Q: What does DFT-r2SCAN give for pyrite-type PdN2 [Pa-3] (remark: doubtful: the k-mesh, or the interpolation on it, may be too coarse)?
A: The unit-cell parameter a is 5.019 Å.

Q: What does DFT-r2SCAN give for carbon replacing nitrogen (C_N) (site 2 of 4) in ordered TaW₀.₅Mo₁.₅N₂ [P4mm, tetragonal] (1 of 16 replaced)?
A: The unit-cell parameter a is 3.016 Å, the length of lattice vector c is 12.60 Å, the average bond length at the dopant site (6 nearest neighbors) is 2.175 Å and the relative change in mean atomic volume is 0.282 %.

Q: What does r2SCAN+D3(BJ) give for ordered Zr₀.₅Hf₀.₅S₁.₅Se₀.₅ [Cm, monoclinic]?
A: The unit-cell parameter a is 24.67 Å, the b lattice parameter is 3.674 Å, the length of lattice vector c is 6.362 Å, the theoretical density is 5.302 g cm⁻³, the mean nearest-neighbour (NN) spacing is 2.559 Å and the lattice angle β of the conventional cell is 104.9 degrees.

Q: What does DFT-PBEsol give for Sn₂Ti₃N₅ [C2/m, monoclinic]?
A: The unit-cell parameter a is 11.62 Å, the b lattice parameter is 3.073 Å, the length of lattice vector c is 7.736 Å, the theoretical density is 6.299 g cm⁻³, the mean nearest-neighbour (NN) spacing is 2.039 Å and the lattice angle β of the conventional cell is 120.6 degrees.

Task: estimate the DFT-r2SCAN result for fluorine replacing oxygen (F_O) (site 6 of 7) in Zr₃PbO₇ [P2₁/m, monoclinic] (1 of 28 replaced).
Answer: unit-cell parameter a 7.145 Å, b lattice parameter 3.998 Å, length of lattice vector c 11.65 Å, average bond length at the dopant site (4 nearest neighbors) 2.370 Å and relative change in mean atomic volume 0.942 %

Task: estimate the DFT-r2SCAN result for gallium replacing silicon (Ga_Si) (next to 5 Si, 1 V and 4 W) in WVSi₄ [P4/mmm, tetragonal] (1 of 16 replaced).
Answer: unit-cell parameter a 3.173 Å, length of lattice vector c 7.822 Å, average bond length at the dopant site (10 nearest neighbors) 2.633 Å and relative change in mean atomic volume 0.938 %

Q: What does DFT-r2SCAN give for NiCoZr₂Sb₂ [Fdd2, orthorhombic]?
A: The unit-cell parameter a is 8.613 Å, the b lattice parameter is 8.614 Å and the length of lattice vector c is 12.18 Å.

Task: estimate the DFT-r2SCAN result for InGa2AlP4 [P-42m].
Answer: unit-cell parameter a 5.561 Å, length of lattice vector c 5.580 Å, theoretical density 3.899 g cm⁻³, mean nearest-neighbour (NN) spacing 2.395 Å and mean separation ⟨d⟩ between phosphorus and its 4 closest neighbors 2.412 Å

Q: What does DFT-PBEsol give for Co₇Cr [P6̄m2, hexagonal] (remark: doubtful)?
A: The unit-cell parameter a is 4.927 Å and the length of lattice vector c is 3.926 Å.

Task: estimate the DFT-r2SCAN result for Rh₃MnTi₄ [P4/mmm, tetragonal].
Answer: unit-cell parameter a 2.994 Å, length of lattice vector c 12.71 Å, theoretical density 8.088 g cm⁻³, mean nearest-neighbour (NN) spacing 2.628 Å and shortest interatomic contact 2.552 Å

Q: What does DFT-r2SCAN give for platinum replacing zinc (Pt_Zn) (6-fold site) in Zn₃Hf₃N [Fd3̄m, cubic] (1 of 12 replaced)?
A: The unit-cell parameter a is 11.94 Å, the average bond length at the dopant site (6 nearest neighbors) is 2.601 Å and the relative change in mean atomic volume is -0.006 %.

Q: What does DFT-r2SCAN give for BaLi₄As₂ [R3̄m, rhombohedral]?
A: The unit-cell parameter a is 4.473 Å and the length of lattice vector c is 25.07 Å.

Q: What does DFT-r2SCAN give for tantalum replacing lithium (Ta_Li) in ferroelectric lithium niobate [R3c, rhombohedral] (1 of 14 replaced)?
A: The unit-cell parameter a is 5.164 Å, the length of lattice vector c is 13.97 Å, the average bond length at the dopant site (6 nearest neighbors) is 1.998 Å and the relative change in mean atomic volume is 1.644 %.

Q: What does DFT-r2SCAN give for gold replacing copper (Au_Cu) (next to 6 Cu and 6 Ir) in Cu₄PtIr₃ [C2/m, monoclinic] (1 of 16 replaced)?
A: The unit-cell parameter a is 7.445 Å, the b lattice parameter is 7.521 Å, the length of lattice vector c is 5.317 Å, the average bond length at the dopant site (12 nearest neighbors) is 2.725 Å and the relative change in mean atomic volume is 1.169 %.

Task: estimate the DFT-r2SCAN result for germanium replacing tin (Ge_Sn) (8-fold site) in Sn₅AgSr₂ [I4mm, tetragonal] (1 of 20 replaced).
Answer: unit-cell parameter a 6.601 Å, length of lattice vector c 10.86 Å, average bond length at the dopant site (8 nearest neighbors) 3.116 Å and relative change in mean atomic volume -0.817 %

Task: estimate the DFT-r2SCAN result for cadmium replacing titanium (Cd_Ti) in AlTi₃C [R3̄m, rhombohedral] (1 of 21 replaced).
Answer: unit-cell parameter a 5.918 Å, length of lattice vector c 7.240 Å, average bond length at the dopant site (2 nearest neighbors) 2.175 Å and relative change in mean atomic volume 0.949 %

Task: estimate the DFT-r2SCAN result for Pd₆NbSc [P4/mmm, tetragonal].
Answer: unit-cell parameter a 3.950 Å, length of lattice vector c 7.948 Å, theoretical density 10.40 g cm⁻³, mean nearest-neighbour (NN) spacing 2.770 Å and mean separation ⟨d⟩ between niobium and its 12 closest neighbors 2.773 Å

Q: What does DFT-r2SCAN give for indium replacing thallium (In_Tl) in PdTlF₃ [Pm3̄m, cubic] (1 of 8 replaced)?
A: The unit-cell parameter a is 4.273 Å, the average bond length at the dopant site (12 nearest neighbors) is 3.021 Å and the relative change in mean atomic volume is -0.007 %.

Task: estimate the DFT-r2SCAN result for Sn substituting for Al (site 1 of 2) in In2GaAl3Sb6 [Pmm2] (1 in 6).
Answer: unit-cell parameter a 4.477 Å, b lattice parameter 13.54 Å, length of lattice vector c 6.333 Å, average bond length at the dopant site (4 nearest neighbors) 2.893 Å and relative change in mean atomic volume 2.767 %

Task: estimate the DFT-r2SCAN result for CrV₂Ti [P4/mmm, tetragonal].
Answer: unit-cell parameter a 2.943 Å and length of lattice vector c 6.310 Å

Task: estimate the DFT-PBEsol result for CoWZrSi₂ [I4̄m2, tetragonal].
Answer: unit-cell parameter a 3.731 Å and length of lattice vector c 10.72 Å

Q: What does DFT-r2SCAN give for Ir₂Ti₃Si₃ [Cmcm, orthorhombic]?
A: The unit-cell parameter a is 3.816 Å, the b lattice parameter is 10.03 Å and the length of lattice vector c is 12.38 Å.

Q: What does DFT-r2SCAN give for silver replacing lead (Ag_Pb) (site 1 of 2) in NbZrPb₂O₆ [R3m, rhombohedral] (1 of 8 replaced)?
A: The unit-cell parameter a is 5.810 Å, the length of lattice vector c is 14.31 Å, the average bond length at the dopant site (3 nearest neighbors) is 2.838 Å and the relative change in mean atomic volume is -1.018 %.

Task: estimate the DFT-r2SCAN result for molybdenum replacing niobium (Mo_Nb) (site 2 of 2) in IrNb [Pmma, orthorhombic] (1 of 12 replaced).
Answer: unit-cell parameter a 13.71 Å, b lattice parameter 2.849 Å, length of lattice vector c 4.845 Å, average bond length at the dopant site (12 nearest neighbors) 2.800 Å and relative change in mean atomic volume -0.610 %

Task: estimate the DFT-r2SCAN result for Ag substituting for Be in wurtzite BeO [P63mc] (1 in 18).
Answer: unit-cell parameter a 2.739 Å, length of lattice vector c 4.489 Å, average bond length at the dopant site (4 nearest neighbors) 2.061 Å and relative change in mean atomic volume 6.035 %

Task: estimate the DFT-PBEsol result for a (100)-cut slab of RhRuTaGe (thickness: approx. 8 Å).
Answer: unit-cell parameter a 3.987 Å, b lattice parameter 7.299 Å, mean nearest-neighbour (NN) spacing 2.641 Å and z_max − z_min of the atomic positions 6.160 Å

Task: estimate the DFT-r2SCAN result for Y2Ge2Bi [P4/mbm].
Answer: unit-cell parameter a 7.656 Å and length of lattice vector c 4.142 Å

Task: estimate the DFT-r2SCAN result for SrCa3Ge2 [Pmc21].
Answer: unit-cell parameter a 4.894 Å, b lattice parameter 9.054 Å, length of lattice vector c 7.910 Å, theoretical density 3.346 g cm⁻³, mean nearest-neighbour (NN) spacing 3.058 Å and shortest interatomic contact 2.978 Å

Q: What does DFT-r2SCAN give for sodium replacing nickel (Na_Ni) in Cu3Au-type Ni₃Pt (1 of 24 replaced)?
A: The unit-cell parameter a is 3.642 Å, the average bond length at the dopant site (12 nearest neighbors) is 2.645 Å and the relative change in mean atomic volume is 1.588 %.

Q: What does r2SCAN+D3(BJ) give for tellurium replacing selenium (Te_Se) (site 3 of 5) in Sn₄HfSe₁₀ [P3̄m1, trigonal] (1 of 30 replaced)?
A: The unit-cell parameter a is 3.819 Å, the length of lattice vector c is 31.30 Å, the average bond length at the dopant site (3 nearest neighbors) is 2.883 Å and the relative change in mean atomic volume is 0.956 %.

Q: What does DFT-r2SCAN give for In₂CuS₂Se₂ [C2, monoclinic]?
A: The unit-cell parameter a is 7.763 Å, the b lattice parameter is 11.43 Å and the length of lattice vector c is 5.505 Å.

Task: estimate the DFT-r2SCAN result for Ge substituting for As (site 1 of 4) in CdAl4As4Se [R3m] (1 in 16).
Answer: unit-cell parameter a 4.046 Å, length of lattice vector c 50.61 Å, average bond length at the dopant site (4 nearest neighbors) 2.516 Å and relative change in mean atomic volume 0.290 %